When the (001) surface of ZrCuGe (space group Pnma) (3.7 Å film) is calculated with DFT-HSE06, the work function is 3.38 eV.
We ran DFT-HSE06 on the (001) face of NbVSi (space group Pnma, No. 62) (film thickness 15.7 Å) and found that its work function is 4.08 eV.
We ran DFT-HSE06 on the (100) face of LaCuIn2 (space group Cmcm, No. 63) (film thickness 9.0 Å) and found that its work function is 3.51 eV.
We ran DFT-PBEsol on a slab model of the (110) surface of Y2PtIn (film thickness ~10 Å, plane indexed on the ordered lattice) and found that its work function is 3.41 eV.
When the (100) face of Ag2Al (space group C2/c, No. 15) (film thickness 10.6 Å) is calculated with DFT-HSE06, the work function is 4.11 eV.
When the (10-10) face of LaRhGa (space group P-62m, No. 189) (film thickness 12.3 Å) is calculated with MS-PBEl, the work function is 2.41 eV.
We ran optB86b-vdW on the (110) face of Ca3Pd2Ag (space group P4/mmm, No. 123) (film thickness 10.0 Å) and found that its work function is 3.09 eV.
When the (010) face of HfMoSb4 (space group Cm, No. 8) (film thickness 9.0 Å) is calculated with DFT (LDA), the work function is 4.61 eV.
We ran DFT-HSE06 on the (100) face of Hf2Rh2In (space group P4/mbm, No. 127) (film thickness 11.3 Å) and found that its work function is 3.64 eV.
When the (100) face of Hf4NiGe (space group I422, No. 97) (film thickness 12.9 Å) is calculated with DFT-PBEsol, the work function is 3.25 eV.
We ran N12 on the (0001) face of Y2Pt6P (space group R-3m, No. 166) (film thickness 22.7 Å) and found that its work function is 4.45 eV.
We ran DFT-r2SCAN on the (100) surface of Ta2WB2 (space group P4/mbm) (18.2 Å film) and found that its work function is 4.29 eV.
We ran revTPSS on a bismuth atom occupying a tin lattice site (Bi_Sn) in a sheet of ordered Sn0.5Ge0.5Se2 (substituted fraction x = 1/4) and found that its work function is 5.93 eV.
We ran DFT-r2SCAN on a slab model of the (100) surface of YCo2BGe (thickness t ≈ 7 Å (ordered-cell indices), Ni substitution at the outermost Co sites) and found that its work function is 3.59 eV.
When a 2D slab of Nb3Te2 (space group I4/mmm, No. 139) (thickness 1 layer) is calculated with vdW-DF3-opt2, the work function is 4.02 eV.
We ran optB88-vdW on the (100) surface of Fe4Pd5 (space group I4/mmm) (8.0 Å film) and found that its work function is 4.58 eV.
We ran optB86b-vdW on the (110) face of NbNiCuAl (space group F-43m, No. 216) (film thickness 10.6 Å) and found that its work function is 4.81 eV.
When the (10-10) face of CaAu2In (space group P63/mmc, No. 194) (film thickness 8.1 Å) is calculated with optB88-vdW, the work function is 4.05 eV.
We ran r2SCAN+rVV10 on the (11-20) face of Sn3Ge4C (space group P3m1, No. 156) (film thickness 4.0 Å) and found that its work function is 4.53 eV.
We ran SCAN on As substituting for Se (next to 3 Al) in a sheet of InAlSe3 (8.33% As) (remark: doubtful) and found that its work function is 6.50 eV.
We ran optPBE-vdW on the (010) face of CaScNi2Al4 (space group Amm2, No. 38) (film thickness 10.0 Å) and found that its work function is 4.15 eV.
When the (001) face of ScCu2Si (space group Cmcm, No. 63) (film thickness 9.5 Å) is calculated with HISS (remark: doubtful), the work function is 3.91 eV.
We ran r2SCAN+SOC on the (010) face of Ti5Nb (space group Amm2, No. 38) (film thickness 9.8 Å) and found that its work function is 3.34 eV.
When a slab model of the (100) surface of ScMnSi (thickness t ≈ 8 Å (ordered-cell indices), Fe substitution at the outermost Mn sites) is calculated with DFT-PBEsol, the work function is 3.81 eV.
We ran DFT-HSE06 on the (10-11) surface of VMo6 (space group R-3m) (3.7 Å film) and found that its work function is 3.95 eV.
When the (100) face of SbTeSe (space group C2/m, No. 12) (film thickness 12.5 Å) is calculated with DFT-PBEsol, the work function is 5.21 eV.
When the (110) face of Hf8Sn (space group I4/mmm, No. 139) (film thickness 13.4 Å) is calculated with SCAN+rVV10, the work function is 4.23 eV.
We ran rev-vdW-DF2 on the (100) face of Pt2Cu13 (space group P-1, No. 2) (film thickness 10.6 Å) and found that its work function is 4.77 eV.
When the (110) face of ZrPdAg (space group I4mm, No. 107) (film thickness 12.3 Å) is calculated with DFT-HSE06, the work function is 4.22 eV.
When the (100) face of MgNiP (space group P4/nmm, No. 129) (film thickness 9.4 Å) is calculated with SCAN+rVV10, the work function is 4.26 eV.
We ran DFT-HSE06 on the (100) surface of Ni2HfGe2 (space group P4/nmm) (3.8 Å film) and found that its work function is 4.43 eV.
We ran DFT-HSE06 on the (110) face of PdCuZnAl (space group P4mm, No. 99) (film thickness 6.4 Å) and found that its work function is 4.61 eV.